Computed values

rev-vdW-DF2 run on Zr (single atom) / free-standing pristine 1L 1H-NbS2, adsorbed state, 48-atom supercell of the sheet finished: φ on the metal-atom side = 5.10 eV